Task: estimate the MACE-MPA-0 (machine-learned potential) result for AlGa₅P₄Sb₂ (space group Pmm2) (-0.75% (001) biaxial strain).
Answer: lowest optical phonon at the zone centre (negative if imaginary) 51.11 cm⁻¹

Q: What does DFT (PBEsol) give for Mo₅Al intermetallic (space group Cmmm) (remark: without LO-TO splitting)?
A: The highest zone-center phonon is 361 cm⁻¹.